At the MACE-MPA-0 (machine-learned potential) level, D022 niobium trialuminide (space group I4/mmm, No. 139) ((110)-plane biaxial strain: -0.8%) shows an E$_{strain}$ of 2.631 meV/atom and a mean in-plane stress σ$_{∥}$ (positive = tensile) of -3.482 GPa. According to MS2, ZnSnP2 (space group P-4m2) (+2% biaxial strain in the (001) plane) has an E$_{strain}$ of 5.383 meV/atom and a mean in-plane stress σ$_{∥}$ (positive = tensile) of 2.193 GPa. According to DFT (PBEsol), MgZnO$_{2}$ (space group P-4m2, No. 115) (+1% strain applied along the [001] axis) has an E$_{strain}$ of 0.131 meV/atom and a uniaxial tensile stress (negative in compression) of 0.514 GPa. At the MEAM (force field) level, titanium(III) nitride ((001)-plane biaxial strain: +0.5%) shows an E$_{strain}$ of 1.026 meV/atom and a mean in-plane stress σ$_{∥}$ (positive = tensile) of 3.412 GPa. At the MACE-MPA-0 (machine-learned potential) level, ZrNbGe$_{2}$Sb$_{2}$ (space group P4mm, No. 99) ((001)-plane biaxial strain: -3%) shows an E$_{strain}$ of 34.41 meV/atom and a mean in-plane stress σ$_{∥}$ (positive = tensile) of -9.508 GPa. At the DFT (r2SCAN) level, GaAl$_{3}$BAs$_{5}$ (space group R3m, No. 160) ((0001)-plane biaxial strain: -0.75%) shows an E$_{strain}$ of 1.312 meV/atom and a mean in-plane stress σ$_{∥}$ (positive = tensile) of -1.344 GPa. According to SevenNet-0 (machine-learned potential), In$_{3}$Al$_{2}$AsSb$_{4}$ (space group R3m, No. 160) (ε$_{biax}$ = +2% in the (10-10) plane, all other strains zero) has an E$_{strain}$ of 7.469 meV/atom and a mean in-plane stress σ$_{∥}$ (positive = tensile) of 1.752 GPa. According to DFT (PBEsol), LiZrRhSn (space group F-43m) (-2.25% biaxial strain in the (001) plane, other dimensions held) has an E$_{strain}$ of 17.42 meV/atom and a mean in-plane stress σ$_{∥}$ (positive = tensile) of -7.809 GPa. According to WC, Cd$_{3}$Se$_{2}$Te (space group P3m1, No. 156) ((0001)-plane biaxial strain: +3%) has an E$_{strain}$ of 12.33 meV/atom and a mean in-plane stress σ$_{∥}$ (positive = tensile) of 2.110 GPa. According to vdW-DF3-opt1, YScIn$_{2}$N$_{4}$ (space group P4mm, No. 99) ((001)-plane biaxial strain: +1%) has an E$_{strain}$ of 2.099 meV/atom and a mean in-plane stress σ$_{∥}$ (positive = tensile) of 2.744 GPa. According to SCAN, LiNbO3-type MgTiO3 (space group R3c) (-1.5% uniaxial strain along [0001], other dimensions held) has an E$_{strain}$ of 2.341 meV/atom and a uniaxial tensile stress (negative in compression) of -4.543 GPa. According to DFT (PBEsol), Ga$_{5}$P$_{3}$Sb$_{2}$ (space group R3m, No. 160) (+1.6% [11-20] uniaxial strain, lateral dimensions fixed) has an E$_{strain}$ of 2.196 meV/atom and a uniaxial tensile stress (negative in compression) of 1.855 GPa. At the DFT (r2SCAN) level, CuGaCl4 (space group I-4) (-1% biaxial strain in the (001) plane) shows an E$_{strain}$ of 0.157 meV/atom and a mean in-plane stress σ$_{∥}$ (positive = tensile) of -0.093 GPa. At the DFT-LDA level, Cd$_{3}$Zn$_{3}$S$_{2}$Te$_{4}$ (space group P3m1, No. 156) (applied [1-100]–[0001] shear of +1.12%) shows an E$_{strain}$ of 0.162 meV/atom and a stress in shear of 0.172 GPa. At the PET-OMat-S+D3(BJ) (machine-learned potential) level, tellurium disulfide (space group P-3m1, No. 164) ((0001)-plane biaxial strain: +1.5%) shows an E$_{strain}$ of 3.651 meV/atom and a mean in-plane stress σ$_{∥}$ (positive = tensile) of 1.514 GPa. According to PET-OMat-S (machine-learned potential), CeCuGe (space group P6$_{3}$/mmc, No. 194) ((0001)-plane biaxial strain: -0.8%) has an E$_{strain}$ of 0.923 meV/atom and a mean in-plane stress σ$_{∥}$ (positive = tensile) of -0.879 GPa. At the DFT (r2SCAN) level, scheelite-type strontium molybdate(VI) ((001)-plane biaxial strain: +0.75%) shows an E$_{strain}$ of 0.730 meV/atom and a mean in-plane stress σ$_{∥}$ (positive = tensile) of 1.049 GPa. According to DFT (r2SCAN), tetragonal silicon(IV) sulfide ((001)-plane biaxial strain: -1.6%) has an E$_{strain}$ of 1.019 meV/atom and a mean in-plane stress σ$_{∥}$ (positive = tensile) of -0.409 GPa. At the DFT (r2SCAN) level, Na$_{2}$PdH$_{6}$ (space group Fm-3m, No. 225) (+1% strain applied along the [001] axis) shows an E$_{strain}$ of 0.126 meV/atom and a uniaxial tensile stress (negative in compression) of 0.384 GPa. According to PET-OMat-S (machine-learned potential), Sc$_{6}$Ga$_{2}$N (space group Fm-3m, No. 225) ((001)-plane biaxial strain: -0.5%) has an E$_{strain}$ of 0.484 meV/atom and a mean in-plane stress σ$_{∥}$ (positive = tensile) of -0.826 GPa. According to r2SCAN+rVV10, 3R-MoSe2 (space group R3m) (+2.4% biaxial strain in the (0001) plane) has an E$_{strain}$ of 15.72 meV/atom and a mean in-plane stress σ$_{∥}$ (positive = tensile) of 4.928 GPa. At the WC level, Mg$_{3}$ZnO$_{4}$ (space group Pmm2, No. 25) ((001)-plane biaxial strain: +1.5%) shows an E$_{strain}$ of 2.448 meV/atom and a mean in-plane stress σ$_{∥}$ (positive = tensile) of 2.253 GPa. At the r2SCAN+rVV10 level, AlBN2 (space group Pm) (+0.75% biaxial strain in the (100) plane) shows an E$_{strain}$ of 0.885 meV/atom and a mean in-plane stress σ$_{∥}$ (positive = tensile) of 2.313 GPa. At the SevenNet-l3i5 (machine-learned potential) level, delta-AuSn (space group P63/mmc) (+1% uniaxial strain along [1-100]) shows an E$_{strain}$ of 0.289 meV/atom and a uniaxial tensile stress (negative in compression) of 0.391 GPa. According to DFT (PBEsol), CsVOBrCl$_{3}$ (space group P1, No. 1) ((100)-plane biaxial strain: +1%) has an E$_{strain}$ of 0.183 meV/atom and a mean in-plane stress σ$_{∥}$ (positive = tensile) of 0.105 GPa. According to BEEF-vdW, rhombohedral Sb2Te3 (space group R-3m) (+1.2% shear strain between [11-20] and [0001]) has an E$_{strain}$ of 0.225 meV/atom and a stress in shear of 0.169 GPa. At the MEAM (force field) level, L12 VPt$_{3}$ (+1.5% strain applied along the [001] axis) shows an E$_{strain}$ of 1.531 meV/atom and a uniaxial tensile stress (negative in compression) of 2.338 GPa. At the DFT (r2SCAN) level, wurtzite boron nitride (-4.5% strain applied along the [11-20] axis) shows an E$_{strain}$ of 39.84 meV/atom and a uniaxial tensile stress (negative in compression) of -49.37 GPa. According to DFT (r2SCAN), Cd$_{2}$Hg$_{2}$SeS$_{2}$Te (space group Pm, No. 6) (+2% strain applied along the [010] axis) has an E$_{strain}$ of 1.503 meV/atom and a uniaxial tensile stress (negative in compression) of 0.836 GPa. According to MACE-MPA-0 (machine-learned potential), AgHg$_{2}$BSe$_{4}$ (space group I-4, No. 82) ((001)-plane biaxial strain: +1.6%) has an E$_{strain}$ of 1.555 meV/atom and a mean in-plane stress σ$_{∥}$ (positive = tensile) of 0.605 GPa. At the r2SCAN+D4 level, ZnMg$_{3}$S$_{3}$Se (space group R3m, No. 160) ((11-20)-plane biaxial strain: +1%) shows an E$_{strain}$ of 1.503 meV/atom and a mean in-plane stress σ$_{∥}$ (positive = tensile) of 1.071 GPa. At the SevenNet-l3i5 (machine-learned potential) level, MoPt (space group Pmma, No. 51) ((010)-plane biaxial strain: -1.6%) shows an E$_{strain}$ of 10.59 meV/atom and a mean in-plane stress σ$_{∥}$ (positive = tensile) of -6.798 GPa.